Crystal, Space group, System, Method, Remark, Energy relative to the most stable adatom site on the terrace [eV]
copper (Cu), Fm-3m, "ruthenium impurity atom on the (111) facet, unreconstructed, with the B step (close-packed, with a triangular microfacet), on the vicinal (332) surface with terraces 11.7 Å wide, one Ru per 7.6 Å of step, with Ru as an adatom on the terrace, in an fcc hollow", GGA-PBEsol, not checked against measurements; on a coarse k-mesh, 0.04